Simulation summary

According to HSE06, a tetragonal Be4B(100) slab (P4/nmm) (6.7 Å film) (remark: doubtful: it includes the strain energy of another functional's geometry) has a surface energy γ of 2.17 J/m^2.
At the r2SCAN level, a tetragonal MgMnPd6(100) slab (I4mm) (9.7 Å film) shows a DOS near EF (about ±0.2 eV) of 0.748 states/eV per atom, a spin polarization P close to the Fermi level of -15.85 % and a largest local spin magnetic moment μ_spin of 4.260 μB.
At the PBEsol+DMFT level, IrCo6Pt (Pmmm) shows a largest persistent d-electron local moment in the paramagnet of 1.008 μB and a maximum instantaneous local moment of a d shell of 1.682 μB.
At the HSE06 level, Au2In (I4/mcm) shows a DOS near EF (about ±0.2 eV) of 0.239 states/eV per atom.
At the MACE-MPA-0 (machine-learned potential) level, Ac3La (Pm-3m) shows a modulus of rigidity (Hill average) of 19.07 GPa, an aggregate Young's modulus Y (VRH) of 46.51 GPa, an alloy formation energy referenced to the Fm-3m phases of actinium and lanthanum of 5.217 meV atom⁻¹, a Poisson's ratio νH in the Hill approximation of 0.220, a vL (polycrystal) of 2.598 km/s and a polycrystalline transverse sound velocity of 1.557 km/s.
According to r²SCAN-L, a neutral Ga vacancy (V_Ga) (4-fold site) in tetragonal Sr2MgAg4Ga3 (P-4m2) (30-atom cell) has a DOS near EF (about ±0.4 eV) of 0.504 states/eV per atom.
At the HSE06 level, C-site P (P_C) (next to 5 Al) in rhombohedral Al4Zr2C5 (R-3m) (5% P) shows a DOS near EF (about ±0.4 eV) of 0.072 states/eV per atom.
At the GAM level, Cu-site Sb (Sb_Cu) in L12 AuCu3 (Pm-3m) (1 in 24) shows a DOS near EF (about ±0.4 eV) of 0.294 states/eV per atom.
According to r2SCAN, a neutral Al-on-Mg antisite in MgRh2Al (P4/mmm) (32-atom cell) has a DOS near EF (about ±0.4 eV) of 0.267 states/eV per atom.
According to HSE06, a neutral Mo vacancy (V_Mo) in cubic YZrMo4 (F-43m) (24-atom cell) has a DOS near EF (about ±0.4 eV) of 0.777 states/eV per atom.
At the vdW-DF-cx level, rhombohedral Zr5O8 (R-3m) shows a DOS near EF (about ±0.4 eV) of 0.224 states/eV per atom.
At the PET-MAD-S 1.6 (machine-learned potential) level, Mg3PtAu2 (P4/mmm) shows an elastic stiffness constant C44 of 59.91 GPa and a Poisson's ratio νH in the Hill approximation of 0.371.